First-principles data

With rev-vdW-DF2, we obtain for cyclo[CH(O)CHCHCHCHCH] adsorbed on Ir(100) a nearest surface Ir distance from adsorbate O of 2.15 Å, a nearest surface Ir distance from adsorbate C of 2.07 Å, an O–C bond distance in the adsorbate of 1.49 Å and a d<sub>max</sub>(C-C) within the adsorbate of 1.53 Å.